Computed values

- OH on S's site in free-standing monolayer PdS2 (pentagonal): rev-vdW-DF2 (remark: such values missed their lab check) trap level E$_t$ − E$_v$ (+/0) -0.28 eV, trap depth E$_c$ − E$_t$ (+/0) 1.58 eV, (+1/0) charge transition level relative to the vacuum level -6.06 eV, trap level E$_t$ − E$_v$ (0/-) 0.81 eV, trap depth E$_c$ − E$_t$ (0/-) 0.49 eV, (0/-1) charge transition level relative to the vacuum level -4.97 eV
- monoclinic InGaZnO$_4$ (space group P2/m), pair made of fluorine at an interstitial site and fluorine at an interstitial site, cation-ordered cell, M = 1 μB at charge -1, M = 0 μB at charge -2, metastable structure in charge state -2: DFT-r2SCAN (remark: one charge is never the lowest (negative U); this method missed its lab check) trap level E$_t$ − E$_v$ (-/2-) 1.04 eV, trap depth E$_c$ − E$_t$ (-/2-) 0.75 eV
- MgZnO2 (space group Pmc21), Re on Mg's site, an ordered alloy: DFT-HSE06 (remark: spin-orbit coupling matters here, and is left out; less sure for a partly filled d or f shell; a charge may not be stable; the host's gap may be too narrow) trap level E$_t$ − E$_v$ (2+/+) 3.17 eV, trap depth E$_c$ − E$_t$ (2+/+) 0.69 eV, trap level E$_t$ − E$_v$ (+/0) 3.24 eV, trap depth E$_c$ − E$_t$ (+/0) 0.63 eV
- B-Nb$_2$O$_5$, rhodium incorporated on the niobium sublattice: DD-RSH-CAM (remark: less sure for a partly filled d or f shell; a charge may not be stable) trap level E$_t$ − E$_v$ (+/0) 1.84 eV, trap depth E$_c$ − E$_t$ (+/0) 2.98 eV, trap level E$_t$ − E$_v$ (0/-) 2.06 eV, trap depth E$_c$ − E$_t$ (0/-) 2.75 eV
- Lu on Mo's site in free-standing monolayer 2H-MoS2: dielectric-dependent range-separated hybrid r2SCAN (remark: such values missed their lab check) trap level E$_t$ − E$_v$ (-/2-) 2.32 eV, trap depth E$_c$ − E$_t$ (-/2-) 0.44 eV, (-1/-2) charge transition level relative to the vacuum level -4.34 eV
- HfZrO$_4$ (space group Pc), nitrogen incorporated on the oxygen sublattice, O site, CN = 2 Hf + 1 Zr, ⟨d⟩ = 2.11 Å, M = 0 μB (q = +1) and 1 μB (q = 0): DD-r2SCAN (remark: one charge is never the lowest (negative U)) trap level E$_t$ − E$_v$ (+/0) 2.00 eV, trap depth E$_c$ − E$_t$ (+/0) 4.33 eV
- zinc-blende BP, cadmium incorporated on the boron sublattice: DD-RSH-CAM (remark: not converged with the cell's size; this method missed its lab check) trap level E$_t$ − E$_v$ (+/0) 0.31 eV, trap depth E$_c$ − E$_t$ (+/0) 1.65 eV, trap level E$_t$ − E$_v$ (0/-) 0.81 eV, trap depth E$_c$ − E$_t$ (0/-) 1.15 eV
- substitutional N on the O site in amorphous Ga-Zn-O (Ga:Zn = 1:1), at the oxygen site bound to gallium at 1.86 and 1.87 Å and to zinc at 1.93 Å before defect formation: DFT-r2SCAN (remark: a learned potential made the glass; not checked against measurements, and a related check on crystals missed; one site in one model) trap level E$_t$ − E$_v$ (+/-) 0.41 eV
- monoclinic HfO$_2$, erbium incorporated on the hafnium sublattice: DFT-HSE06 (remark: the host's gap may be too narrow; not checked against measurements; 4f levels left out) trap level E$_t$ − E$_v$ (+/-) 0.81 eV, trap depth E$_c$ − E$_t$ (+/-) 4.91 eV
- additional lanthanum atom in the amorphous La$_2$Si$_2$O$_7$ matrix, lowest-energy site per supercell, averaged over supercells: PBEsol on r2SCAN geometries (remark: not checked against measurements; a learned potential made the glass) trap level E$_t$ − E$_v$ (3+/+) 3.22 eV
- cubic MgO (space group Fm-3m), platinum incorporated on the magnesium sublattice, spin-polarized, total moment 2 μB at charge state 0 and 1 μB at charge state -1: DD-r2SCAN trap level E$_t$ − E$_v$ (0/-) 6.03 eV, trap depth E$_c$ − E$_t$ (0/-) 2.59 eV
- wurtzite AlN, pair made of a vacancy on the aluminum sublattice and gallium incorporated on the aluminum sublattice, spin-polarized, total moment 2 μB at charge state +1 and 3 μB at charge state 0: DFT-HSE06 (remark: may be a broken-symmetry spin state) trap level E$_t$ − E$_v$ (+/0) 1.01 eV, trap depth E$_c$ − E$_t$ (+/0) 4.59 eV
- α-Al$_2$O$_3$ (space group R-3c), pair made of a vacancy on the aluminum sublattice and zinc incorporated on the aluminum sublattice, most stable geometry for each charge state: DFT-HSE06 (remark: the spin is unsure; not checked against measurements) trap level E$_t$ − E$_v$ (-/2-) 1.81 eV, pressure dependence of the (-1/-2) level above E$_V$, d(E$_T$ − E$_V$)/dP 6 meV/GPa, ∂(E$_{CBM}$ − ε(-1/-2))/∂P 46 meV/GPa
- rutile SnO$_2$ (space group P4$_2$/mnm), technetium incorporated on the tin sublattice, most stable geometry for each charge state: DD-r2SCAN (remark: not checked against measurements) trap level E$_t$ − E$_v$ (2+/+) 1.14 eV, pressure dependence of the (+2/+1) level above E$_V$, d(E$_T$ − E$_V$)/dP 4 meV/GPa, ∂(E$_{CBM}$ − ε(+2/+1))/∂P 49 meV/GPa
- an extra Ag atom in amorphous Si2N2O, mean over cells' lowest sites: DFT-r2SCAN (remark: not checked against measurements; a learned potential made the glass; the guest binds to a flaw of the glass in some cells; a charge between them is left out, as it didn't stay on the guest) trap level E$_t$ − E$_v$ (+/-) 2.09 eV
- alpha-quartz SiO$_2$, pair made of zirconium incorporated on the silicon sublattice and carbon incorporated on the silicon sublattice, most stable geometry for each charge state: DD-r2SCAN (remark: not checked against measurements) trap level E$_t$ − E$_v$ (+/0) 3.01 eV, pressure dependence of the (+1/0) level above E$_V$, d(E$_T$ − E$_V$)/dP -126 meV/GPa, ∂(E$_{CBM}$ − ε(+1/0))/∂P 255 meV/GPa
- wurtzite GaN (space group P6$_3$mc), pair made of a vacancy on the nitrogen sublattice and scandium incorporated on the gallium sublattice, most stable geometry for each charge state: DD-r2SCAN (remark: the spin is unsure; not checked against measurements) trap level E$_t$ − E$_v$ (0/-) 3.32 eV, pressure dependence of the (0/-1) level above E$_V$, d(E$_T$ − E$_V$)/dP 7 meV/GPa, ∂(E$_{CBM}$ − ε(0/-1))/∂P 31 meV/GPa
- LiNbO3-type LiTaO$_3$, platinum incorporated on the lithium sublattice: DD-RSH-CAM (remark: spin-orbit coupling matters here, and is left out; less sure for a partly filled d or f shell) trap level E$_t$ − E$_v$ (+/-) 4.33 eV, trap depth E$_c$ − E$_t$ (+/-) 2.21 eV
- tausonite (SrTiO$_3$), lithium incorporated on the titanium sublattice: DD-RSH-CAM trap level E$_t$ − E$_v$ (+/0) 1.33 eV, trap depth E$_c$ − E$_t$ (+/0) 2.94 eV
- cubic GaAl$_3$P$_4$ (space group P-43m), arsenic incorporated on the aluminum sublattice, chemically ordered alloy: DD-RSH-CAM trap level E$_t$ − E$_v$ (2+/+) 1.13 eV, trap depth E$_c$ − E$_t$ (2+/+) 1.33 eV, trap level E$_t$ − E$_v$ (+/0) 1.57 eV, trap depth E$_c$ − E$_t$ (+/0) 0.89 eV
- cubic Y$_2$O$_3$, titanium incorporated on the yttrium sublattice, 6-fold O-coordinated Y site, mean distance 2.28 Å, total magnetic moment 1 μB for q = +2 and 0 μB for q = +1, metastable configuration for q = +1: HISS (remark: the host itself traps this carrier about as well; this method missed its lab check) trap level E$_t$ − E$_v$ (2+/+) 0.90 eV, trap depth E$_c$ − E$_t$ (2+/+) 5.52 eV
- additional lanthanum atom in the amorphous MgSiO$_3$ matrix, lowest-energy site per supercell, averaged over supercells: DD-PBE0 on r2SCAN geometries (remark: not checked against measurements; a learned potential made the glass; charge or spin leaves the guest in some cells; an electronic state is unsure) trap level E$_t$ − E$_v$ (+/0) 7.07 eV
- c-Si, pair made of chlorine at an interstitial site and a substitutional arsenic dopant, spin-polarized, total moment 0 μB at charge state +2 and 1 μB at charge state +1: DFT-r2SCAN (remark: one charge is never the lowest (negative U); the pair isn't bound at some charges; this method missed its lab check) trap level E$_t$ − E$_v$ (2+/+) 0.32 eV, trap depth E$_c$ − E$_t$ (2+/+) 0.46 eV
- zinc-blende GaAs, pair made of hydrogen at an interstitial site and selenium incorporated on the arsenic sublattice, most stable geometry for each charge state: DD-r2SCAN (remark: the pair may not be bound) trap level E$_t$ − E$_v$ (2+/0) 0.30 eV, pressure dependence of the (+2/0) level above E$_V$, d(E$_T$ − E$_V$)/dP -34 meV/GPa, ∂(E$_{CBM}$ − ε(+2/0))/∂P 147 meV/GPa